## hexagonal gallium nitride, iron–oxygen complex (Fe_Ga–O_N), charge 0, spin 2, about Cs symmetry, nucleus: Ga with 4 N at 1.90 to 1.96 Å, 3.28 Å from the atom with the most spin
PBEsol on HSE06 geometries results
CQ(⁶⁹Ga): -14.0 MHz
Voronoi atomic spin population ρ: 0.002 electrons